Relaxed structures from a DFT study of Ge on Al's site at the threading edge (a-type) dislocation in AlN (P63mc)

They can include metastable forms and reference structures, such as a clean host or a free molecule. Learned potentials proposed many of the starting structures, and made any amorphous part.

The defect in the dipole's cell (Al339GeN340, net moment 1 μB), relaxed in r2SCAN:
680
Lattice="26.4386 0 -0.0002 1.6211 26.9622 -0.0001 0 0 9.9566" pbc="T T T"
Al 22.233 16.155 0.006
Al 21.084 19.163 0.028
Al 18.1 19.401 0.002
Al 19.846 22.116 0.076
N 8.998 9.065 1.82
N 23.621 18.933 1.816
N 22.152 0.14 1.901
N 18.885 0.198 1.901
N 25.453 0.238 1.897
N 2.343 0.413 1.895
N 15.557 0.397 1.901
N 5.665 0.592 1.897
N 12.24 0.59 1.899
N 8.955 0.676 1.899
N 20.546 2.822 1.896
N 23.776 2.82 1.896
N 0.609 2.919 1.896
N 17.3 2.916 1.898
N 3.926 3.091 1.897
N 13.993 3.103 1.9
N 7.287 3.304 1.9
N 10.638 3.317 1.902
N 18.994 5.529 1.894
N 22.171 5.478 1.892
N 25.356 5.509 1.893
N 2.142 5.629 1.897
N 15.788 5.66 1.899
N 5.436 5.845 1.904
N 12.501 5.885 1.907
N 8.982 6.254 1.932
N 20.659 8.195 1.885
N 23.721 8.175 1.884
N 17.621 8.308 1.885
N 26.777 8.256 1.883
N 3.343 8.44 1.88
N 14.641 8.499 1.881
N 6.227 8.729 1.857
N 11.775 8.779 1.856
N 22.204 10.88 1.877
N 25.192 10.917 1.876
N 19.227 10.979 1.878
N 1.702 11.094 1.877
N 16.297 11.184 1.88
N 4.606 11.35 1.872
N 13.393 11.408 1.872
N 7.499 11.614 1.857
N 10.494 11.633 1.857
N 20.742 13.627 1.871
N 23.696 13.569 1.869
N 26.617 13.743 1.873
N 17.846 13.878 1.88
N 3.08 14.002 1.876
N 14.925 14.076 1.877
N 6.003 14.225 1.87
N 8.997 14.311 1.868
N 11.994 14.257 1.871
N 22.237 16.203 1.852
N 25.12 16.362 1.865
N 19.393 16.567 1.879
N 1.556 16.658 1.876
N 16.458 16.754 1.878
N 4.492 16.866 1.875
N 13.506 16.912 1.877
N 7.486 16.978 1.875
N 10.505 16.992 1.875
N 21.06 19.221 1.887
N 26.386 19.299 1.874
N 18.081 19.412 1.876
N 2.892 19.499 1.876
N 5.917 19.625 1.879
N 15.089 19.562 1.881
N 8.982 19.679 1.881
N 12.048 19.657 1.881
N 24.073 21.769 1.885
N 19.973 21.985 1.851
N 27.392 22.033 1.887
N 4.178 22.206 1.888
N 16.842 22.155 1.884
N 7.368 22.311 1.888
N 10.534 22.338 1.888
N 13.689 22.285 1.888
N 22.12 24.4 1.912
N 25.488 24.503 1.901
N 2.397 24.708 1.894
N 18.723 24.67 1.906
N 5.691 24.876 1.893
N 15.422 24.854 1.896
N 8.943 24.974 1.894
N 12.174 24.967 1.894
Al 18.908 2.008 2.476
Al 22.156 1.952 2.475
Al 25.428 2.038 2.475
Al 2.3 2.204 2.475
Al 15.61 2.191 2.478
Al 5.637 2.392 2.476
Al 12.283 2.394 2.477
Al 8.964 2.489 2.476
Al 20.571 4.621 2.477
Al 23.767 4.618 2.477
Al 0.553 4.712 2.478
Al 17.364 4.715 2.478
Al 3.827 4.877 2.481
Al 14.103 4.893 2.481
Al 7.18 5.09 2.503
Al 10.743 5.11 2.498
Al 19.103 7.325 2.481
Al 22.184 7.272 2.48
Al 25.275 7.303 2.481
Al 1.909 7.418 2.483
Al 16.056 7.454 2.483
Al 4.915 7.61 2.485
Al 13.075 7.65 2.485
Al 7.755 7.918 2.488
Al 10.265 7.953 2.494
Al 20.688 9.984 2.48
Al 23.708 9.962 2.48
Al 26.718 10.046 2.48
Al 17.7 10.105 2.481
Al 3.239 10.236 2.478
Al 14.765 10.302 2.478
Al 6.142 10.506 2.474
Al 11.868 10.551 2.474
Al 9.002 10.763 2.472
Al 22.204 12.655 2.478
Al 25.201 12.692 2.479
Al 19.227 12.765 2.48
Al 1.703 12.884 2.477
Al 16.32 12.988 2.477
Al 4.61 13.138 2.475
Al 13.405 13.195 2.476
Al 7.521 13.364 2.477
Al 10.484 13.382 2.477
Al 23.718 15.322 2.478
Al 20.717 15.393 2.479
Al 26.638 15.523 2.476
Al 17.861 15.686 2.479
Al 3.088 15.795 2.476
Al 14.936 15.87 2.477
Al 6.018 15.999 2.477
Al 11.987 16.031 2.478
Al 9 16.081 2.477
Al 22.237 17.921 2.475
Al 25.092 18.128 2.471
Al 19.498 18.394 2.484
Al 1.486 18.453 2.476
Al 16.543 18.551 2.479
Al 4.441 18.651 2.475
Al 13.545 18.698 2.476
Al 7.464 18.759 2.475
Al 10.51 18.774 2.476
Al 22.74 20.473 2.463
Al 25.862 21.042 2.458
Al 18.396 21.191 2.468
Al 2.627 21.272 2.466
Al 15.234 21.349 2.474
Al 5.804 21.407 2.47
Al 12.099 21.443 2.473
Al 8.959 21.464 2.473
Al 23.841 23.578 2.467
Al 20.348 23.668 2.482
Al 27.221 23.814 2.468
Al 17.022 23.936 2.471
Al 4.085 23.99 2.47
Al 7.339 24.099 2.472
Al 10.556 24.129 2.473
Al 13.771 24.074 2.473
Al 22.128 26.241 2.473
Al 25.442 26.314 2.471
Al 18.799 26.45 2.48
Al 2.338 26.497 2.472
Al 15.481 26.646 2.474
Al 5.659 26.669 2.472
Al 8.945 26.772 2.473
Al 12.202 26.766 2.474
N 7.721 7.836 4.342
N 10.294 7.856 4.343
N 9.004 10.733 4.329
N 22.189 17.909 4.337
N 25.083 18.106 4.343
N 18.906 2.026 4.388
N 22.157 1.971 4.387
N 25.432 2.065 4.384
N 2.302 2.235 4.385
N 15.61 2.213 4.389
N 5.642 2.421 4.39
N 12.279 2.421 4.392
N 8.964 2.513 4.391
N 20.572 4.632 4.382
N 23.768 4.633 4.381
N 0.551 4.731 4.382
N 17.368 4.728 4.384
N 3.823 4.901 4.386
N 14.109 4.911 4.388
N 7.201 5.127 4.393
N 10.731 5.14 4.395
N 19.109 7.322 4.373
N 22.185 7.273 4.373
N 25.271 7.304 4.372
N 1.897 7.414 4.37
N 16.072 7.442 4.372
N 4.885 7.589 4.363
N 13.109 7.621 4.364
N 20.686 9.974 4.368
N 23.709 9.956 4.368
N 26.723 10.036 4.367
N 17.695 10.086 4.369
N 3.245 10.218 4.366
N 14.762 10.278 4.368
N 6.146 10.479 4.355
N 11.865 10.52 4.355
N 22.202 12.643 4.363
N 19.214 12.742 4.365
N 25.208 12.681 4.363
N 1.717 12.866 4.365
N 16.308 12.962 4.369
N 4.624 13.117 4.363
N 13.393 13.172 4.364
N 7.53 13.344 4.352
N 10.478 13.361 4.353
N 23.712 15.311 4.354
N 20.703 15.362 4.358
N 26.645 15.505 4.361
N 17.848 15.653 4.371
N 3.097 15.774 4.365
N 14.924 15.848 4.368
N 6.026 15.984 4.362
N 11.978 16.015 4.363
N 8.999 16.068 4.361
N 19.466 18.333 4.367
N 1.478 18.434 4.365
N 16.53 18.531 4.372
N 4.438 18.641 4.369
N 13.537 18.687 4.371
N 7.462 18.754 4.369
N 10.507 18.768 4.37
N 22.825 20.539 4.356
N 25.874 21.054 4.387
N 18.312 21.191 4.37
N 2.623 21.278 4.381
N 5.801 21.415 4.378
N 12.094 21.448 4.378
N 15.219 21.352 4.381
N 8.956 21.471 4.377
N 23.853 23.602 4.396
N 20.363 23.681 4.4
N 27.222 23.841 4.386
N 4.085 24.013 4.383
N 17.017 23.962 4.388
N 7.339 24.118 4.382
N 10.556 24.144 4.382
N 13.769 24.092 4.384
N 22.127 26.258 4.395
N 25.447 26.343 4.388
N 2.342 26.53 4.385
N 18.802 26.466 4.393
N 5.663 26.698 4.386
N 15.477 26.675 4.388
N 8.947 26.796 4.386
N 12.2 26.789 4.387
Al 5.426 5.854 4.941
Al 12.518 5.89 4.94
Al 8.991 6.31 4.862
Al 9.001 9.005 4.942
Al 22.216 16.204 4.931
Al 23.568 18.932 4.934
Al 21.024 19.299 4.913
Al 18.88 0.216 4.963
Al 22.151 0.16 4.961
Al 25.457 0.268 4.961
Al 2.347 0.445 4.963
Al 15.559 0.412 4.965
Al 5.668 0.617 4.962
Al 12.24 0.611 4.962
Al 8.956 0.695 4.961
Al 20.544 2.836 4.963
Al 23.777 2.839 4.962
Al 0.61 2.945 4.961
Al 17.299 2.934 4.962
Al 3.927 3.118 4.96
Al 13.996 3.122 4.96
Al 7.289 3.332 4.954
Al 10.639 3.339 4.954
Al 18.998 5.535 4.962
Al 22.171 5.485 4.963
Al 25.353 5.52 4.961
Al 2.134 5.641 4.957
Al 15.799 5.666 4.957
Al 20.659 8.189 4.966
Al 23.721 8.172 4.966
Al 17.624 8.297 4.966
Al 26.776 8.251 4.966
Al 3.339 8.426 4.965
Al 14.648 8.48 4.965
Al 6.232 8.696 4.956
Al 11.771 8.739 4.956
Al 22.201 10.868 4.969
Al 25.198 10.905 4.968
Al 19.218 10.961 4.968
Al 1.714 11.076 4.966
Al 16.287 11.161 4.966
Al 4.621 11.327 4.963
Al 13.382 11.383 4.964
Al 7.513 11.584 4.961
Al 10.485 11.603 4.961
Al 20.728 13.605 4.967
Al 23.697 13.555 4.967
Al 26.632 13.726 4.967
Al 17.829 13.853 4.965
Al 3.098 13.979 4.964
Al 14.911 14.054 4.966
Al 6.02 14.204 4.964
Al 11.982 14.237 4.965
Al 9 14.295 4.963
Al 25.122 16.35 4.964
Al 19.377 16.547 4.961
Al 1.566 16.638 4.964
Al 16.45 16.737 4.966
Al 4.502 16.85 4.967
Al 13.498 16.897 4.967
Al 7.49 16.968 4.966
Al 10.503 16.982 4.966
Al 26.361 19.285 4.96
Al 18.088 19.405 4.964
Al 2.881 19.49 4.968
Al 5.914 19.622 4.968
Al 15.089 19.556 4.969
Al 8.98 19.678 4.967
Al 12.047 19.654 4.968
Al 24.104 21.779 4.952
Al 19.969 21.9 5.037
Al 27.396 22.051 4.965
Al 4.178 22.22 4.966
Al 16.834 22.17 4.974
Al 7.367 22.322 4.966
Al 10.535 22.347 4.966
Al 13.688 22.293 4.968
Al 22.111 24.414 4.963
Al 25.491 24.536 4.961
Al 2.398 24.739 4.963
Al 18.734 24.658 4.969
Al 5.693 24.9 4.964
Al 15.424 24.874 4.966
Al 8.946 24.992 4.964
Al 12.176 24.983 4.964
N 6.227 8.729 6.835
N 11.775 8.779 6.834
N 8.998 9.065 6.798
N 7.498 11.614 6.836
N 10.494 11.633 6.835
N 20.746 13.628 6.847
N 23.692 13.57 6.843
N 6.003 14.225 6.849
N 8.997 14.311 6.847
N 11.994 14.257 6.849
N 22.235 16.195 6.82
N 25.112 16.367 6.842
N 23.613 18.944 6.834
N 26.376 19.305 6.844
N 22.153 0.141 6.878
N 18.886 0.198 6.88
N 25.453 0.238 6.876
N 2.343 0.413 6.874
N 15.557 0.396 6.877
N 5.665 0.592 6.876
N 12.24 0.59 6.878
N 8.955 0.676 6.878
N 20.546 2.822 6.874
N 23.776 2.82 6.873
N 0.609 2.919 6.874
N 17.3 2.916 6.877
N 3.926 3.091 6.875
N 13.993 3.102 6.877
N 7.287 3.304 6.878
N 10.638 3.317 6.88
N 18.994 5.529 6.872
N 22.171 5.478 6.87
N 25.356 5.509 6.871
N 2.142 5.629 6.875
N 15.788 5.66 6.878
N 5.436 5.846 6.883
N 12.501 5.885 6.885
N 8.982 6.255 6.91
N 20.659 8.194 6.863
N 23.721 8.175 6.862
N 17.622 8.308 6.863
N 26.777 8.256 6.861
N 3.343 8.441 6.858
N 14.641 8.5 6.86
N 22.204 10.88 6.855
N 25.191 10.917 6.854
N 19.228 10.979 6.856
N 1.701 11.095 6.856
N 16.298 11.184 6.859
N 4.606 11.351 6.85
N 13.394 11.408 6.85
N 26.614 13.746 6.852
N 17.848 13.879 6.86
N 3.078 14.003 6.854
N 14.927 14.077 6.855
N 19.397 16.568 6.864
N 1.552 16.661 6.854
N 16.459 16.756 6.856
N 4.491 16.867 6.854
N 13.506 16.912 6.855
N 7.485 16.979 6.853
N 10.505 16.992 6.854
N 21.06 19.211 6.872
N 18.083 19.418 6.853
N 2.89 19.501 6.854
N 5.916 19.625 6.858
N 15.088 19.564 6.86
N 8.981 19.679 6.859
N 12.048 19.657 6.86
N 24.064 21.762 6.884
N 20.019 21.963 6.879
N 27.39 22.033 6.873
N 4.178 22.206 6.867
N 16.849 22.156 6.874
N 7.367 22.311 6.867
N 10.534 22.338 6.867
N 13.69 22.285 6.869
N 22.122 24.403 6.887
N 25.487 24.502 6.88
N 2.397 24.708 6.873
N 18.725 24.665 6.878
N 5.691 24.876 6.872
N 15.423 24.853 6.875
N 8.943 24.974 6.872
N 12.174 24.967 6.873
Ge 22.23 17.911 7.433
Al 22.654 20.525 7.421
Al 25.855 21.043 7.44
Al 18.415 21.199 7.428
Al 2.625 21.273 7.446
Al 15.237 21.35 7.448
Al 5.804 21.407 7.449
Al 23.837 23.583 7.441
Al 20.345 23.677 7.427
Al 27.219 23.815 7.447
Al 17.027 23.939 7.444
Al 4.085 23.99 7.449
Al 22.129 26.243 7.448
Al 25.441 26.314 7.449
Al 18.799 26.449 7.446
Al 18.908 2.009 7.453
Al 22.156 1.953 7.452
Al 25.428 2.038 7.453
Al 2.3 2.204 7.454
Al 15.61 2.19 7.454
Al 5.637 2.392 7.454
Al 12.283 2.394 7.455
Al 8.964 2.489 7.454
Al 20.571 4.621 7.455
Al 23.768 4.619 7.455
Al 0.553 4.712 7.456
Al 17.364 4.715 7.456
Al 3.827 4.877 7.459
Al 14.103 4.893 7.459
Al 7.18 5.09 7.481
Al 10.743 5.111 7.476
Al 19.103 7.325 7.46
Al 22.184 7.272 7.458
Al 25.275 7.303 7.459
Al 1.909 7.419 7.461
Al 16.056 7.454 7.462
Al 4.915 7.611 7.463
Al 13.076 7.65 7.463
Al 7.755 7.919 7.466
Al 10.265 7.954 7.472
Al 20.688 9.983 7.459
Al 23.708 9.961 7.458
Al 26.718 10.046 7.458
Al 17.7 10.105 7.459
Al 3.239 10.236 7.457
Al 14.766 10.302 7.456
Al 6.141 10.507 7.452
Al 11.868 10.551 7.453
Al 9.002 10.763 7.45
Al 22.204 12.652 7.458
Al 25.2 12.69 7.455
Al 19.228 12.763 7.457
Al 1.702 12.885 7.455
Al 16.321 12.988 7.455
Al 4.608 13.139 7.453
Al 13.406 13.196 7.454
Al 7.521 13.364 7.455
Al 10.484 13.382 7.455
Al 23.735 15.309 7.463
Al 20.7 15.379 7.463
Al 26.637 15.525 7.453
Al 17.858 15.686 7.454
Al 3.086 15.796 7.454
Al 14.936 15.871 7.454
Al 6.017 16 7.455
Al 11.987 16.032 7.455
Al 8.999 16.081 7.455
Al 25.111 18.125 7.453
Al 19.482 18.391 7.451
Al 1.483 18.458 7.451
Al 16.543 18.555 7.451
Al 4.439 18.652 7.454
Al 13.545 18.698 7.454
Al 7.463 18.759 7.454
Al 10.51 18.774 7.454
Al 12.099 21.444 7.452
Al 8.959 21.464 7.451
Al 7.339 24.099 7.45
Al 10.557 24.129 7.451
Al 13.772 24.075 7.451
Al 2.338 26.497 7.451
Al 15.481 26.647 7.452
Al 5.659 26.669 7.451
Al 8.945 26.772 7.451
Al 12.202 26.766 7.452
N 1.897 7.414 9.348
N 16.072 7.443 9.35
N 4.885 7.588 9.341
N 13.109 7.623 9.343
N 7.721 7.836 9.32
N 10.295 7.856 9.322
N 20.686 9.975 9.347
N 23.71 9.956 9.346
N 26.724 10.035 9.345
N 17.695 10.088 9.347
N 3.245 10.218 9.344
N 14.762 10.28 9.346
N 6.146 10.479 9.333
N 11.866 10.521 9.333
N 9.004 10.733 9.307
N 22.203 12.643 9.342
N 19.215 12.743 9.342
N 25.211 12.677 9.339
N 1.718 12.866 9.343
N 16.31 12.966 9.347
N 4.624 13.117 9.341
N 13.394 13.173 9.342
N 7.531 13.344 9.33
N 10.478 13.362 9.331
N 23.723 15.299 9.329
N 20.711 15.364 9.334
N 26.645 15.507 9.337
N 17.856 15.662 9.345
N 3.097 15.775 9.343
N 14.929 15.85 9.346
N 6.026 15.984 9.34
N 11.98 16.016 9.341
N 9 16.069 9.339
N 22.236 17.853 9.289
N 25.084 18.106 9.314
N 1.474 18.435 9.341
N 19.512 18.367 9.345
N 16.55 18.534 9.348
N 4.436 18.641 9.347
N 13.545 18.687 9.349
N 7.462 18.754 9.347
N 10.509 18.768 9.348
N 22.642 20.526 9.35
N 18.38 21.184 9.347
N 18.907 2.034 9.366
N 22.159 1.975 9.365
N 25.431 2.064 9.363
N 2.302 2.234 9.363
N 15.607 2.221 9.366
N 5.642 2.421 9.368
N 12.279 2.421 9.37
N 8.964 2.512 9.37
N 20.573 4.635 9.36
N 23.768 4.634 9.359
N 0.551 4.731 9.36
N 17.368 4.731 9.362
N 3.823 4.9 9.364
N 14.108 4.913 9.366
N 7.201 5.127 9.372
N 10.731 5.14 9.373
N 19.109 7.323 9.352
N 22.185 7.274 9.352
N 25.272 7.305 9.351
N 25.824 21.039 9.368
N 2.611 21.276 9.361
N 15.236 21.348 9.357
N 5.798 21.414 9.357
N 12.1 21.447 9.356
N 8.957 21.47 9.355
N 23.831 23.601 9.371
N 20.352 23.762 9.357
N 27.213 23.836 9.364
N 4.083 24.011 9.361
N 17.027 23.963 9.367
N 7.338 24.117 9.36
N 10.557 24.144 9.36
N 13.772 24.09 9.362
N 22.13 26.272 9.372
N 25.444 26.341 9.366
N 2.34 26.527 9.363
N 18.795 26.495 9.363
N 5.662 26.697 9.364
N 15.478 26.675 9.367
N 8.947 26.795 9.364
N 12.2 26.788 9.365
Al 8.991 6.31 9.84
Al 18.881 0.227 9.941
Al 22.153 0.166 9.94
Al 25.456 0.267 9.94
Al 2.346 0.443 9.941
Al 15.553 0.427 9.944
Al 5.668 0.616 9.94
Al 12.24 0.612 9.941
Al 8.956 0.695 9.939
Al 20.546 2.84 9.941
Al 23.778 2.84 9.94
Al 0.61 2.944 9.939
Al 17.298 2.937 9.94
Al 3.927 3.118 9.938
Al 13.994 3.126 9.939
Al 7.289 3.332 9.932
Al 10.639 3.34 9.933
Al 18.998 5.536 9.94
Al 22.172 5.486 9.941
Al 25.353 5.52 9.94
Al 2.134 5.641 9.936
Al 15.799 5.667 9.935
Al 5.426 5.854 9.919
Al 12.517 5.891 9.918
Al 20.659 8.19 9.945
Al 23.721 8.172 9.945
Al 17.624 8.297 9.945
Al 26.776 8.25 9.944
Al 3.339 8.426 9.944
Al 14.648 8.481 9.944
Al 6.232 8.696 9.934
Al 11.771 8.74 9.935
Al 9 9.006 9.92
Al 22.202 10.867 9.948
Al 25.199 10.903 9.947
Al 19.218 10.962 9.947
Al 1.714 11.076 9.945
Al 16.287 11.163 9.944
Al 4.622 11.327 9.941
Al 13.382 11.383 9.942
Al 7.513 11.584 9.939
Al 10.485 11.603 9.94
Al 26.633 13.726 9.945
Al 17.831 13.856 9.944
Al 3.099 13.979 9.943
Al 14.912 14.055 9.944
Al 6.02 14.205 9.943
Al 11.982 14.237 9.944
Al 9 14.295 9.941
Al 25.124 16.348 9.95
Al 19.385 16.544 9.947
Al 1.566 16.638 9.943
Al 16.453 16.737 9.947
Al 4.502 16.85 9.945
Al 13.5 16.897 9.946
Al 7.49 16.968 9.944
Al 10.503 16.982 9.945
Al 23.588 18.94 9.927
Al 2.878 19.488 9.948
Al 5.913 19.622 9.946
Al 15.097 19.553 9.949
Al 8.981 19.677 9.945
Al 12.051 19.653 9.946
Al 24.04 21.781 9.93
Al 27.375 22.046 9.941
Al 4.172 22.219 9.944
Al 16.842 22.169 9.95
Al 7.367 22.321 9.944
Al 10.537 22.346 9.944
Al 13.696 22.291 9.946
Al 22.113 24.44 9.946
Al 25.484 24.532 9.94
Al 2.394 24.735 9.942
Al 5.692 24.899 9.942
Al 15.424 24.874 9.945
Al 8.946 24.991 9.942
Al 12.177 24.982 9.943
Al 23.703 13.545 9.952
Al 20.728 13.601 9.951
Al 26.359 19.278 9.951
Al 18.712 24.717 9.955
